{"compound": "tetragonal In2GeTe", "space_group": "I-42d, No. 122", "method": "HSE06", "E_form [eV/atom]": -0.2}
{"compound": "La3SbN2", "space_group": "Pmmn", "method": "r²SCAN", "E_form [eV/atom]": -1.6}